Li4CrAsO6 in C2 by HSE06 => size of the largest magnetic moment inside any chromium atomic sphere 2.43 μB
Fe3BO6 in Pnma by HSE06 => size of the largest magnetic moment inside any iron atomic sphere 3.93 μB, size of the largest magnetic moment inside any oxygen atomic sphere 0.14 μB
FeOF in Pmmn by HSE06 => size of the largest magnetic moment inside any iron atomic sphere 4.02 μB, size of the largest magnetic moment inside any oxygen atomic sphere 0.18 μB, size of the largest magnetic moment inside any fluorine atomic sphere 0.15 μB [expt.: FeOF (tetragonal, P42/mnm): ordered moment = 4.8 μB (for Fe, neutron diffraction)]
AgCuIrF6 in P42nm by HSE06 => size of the largest magnetic moment inside any copper atomic sphere 0.82 μB